First-principles data

Formula & Symmetry & Case & Theory & Mobility of electrons at 900 K by AMSET [cm²/(V s)] & Mobility of electrons at 900 K by AMSET along the second-best axis [cm²/(V s)] & Share of polar phonons in the pure crystal's scattering of electrons at 900 K [%] & Rate at which polar phonons scatter electrons in the pure crystal at 900 K [per ps] & Mobility with 10¹⁹ electrons per cm³ at 900 K by AMSET [cm²/(V s)] & Conductivity with 10¹⁹ electrons per cm³ at 900 K by AMSET [S/cm] \\
\hline
orthorhombic LaAsS & Pnma, no. 62 & temperature: 900, bands: hse06, carriers: electrons, doping: 19 & AMSET without the carriers' screening of phonons (r2SCAN's bands fitted to HSE06's, with spin-orbit coupling) & 43 & 26 & 90 & 123.3 & 40 & 66 \\
orthorhombic KBaBiUO7 & Imma, no. 74 & temperature: 900, bands: hse06, carriers: electrons, doping: 19 & AMSET without the carriers' screening of phonons (r2SCAN's bands fitted to HSE06's, without spin-orbit coupling) & 1 & 0.0 & 94 & 1082.9 & 1 & 1 \\